Substitutional zinc (ZnSi) in c-Si (charge 0, spin 1, about C3v symmetry, nucleus: Si with 4 Si at 2.35 to 2.37 Å, 3.84 Å from the atom with the most spin, mean of 6 alike) was studied in r²SCAN on HSE06 geometries (remark: the ground state is unsure; sensitive to the k-mesh; the isotropic part lacks core polarization), where its Fermi-contact hyperfine coupling a for silicon-29 equals -3.67 MHz and its silicon-29 dipolar hyperfine coupling constant (A∥ − A_iso)/2 equals -2.01 MHz.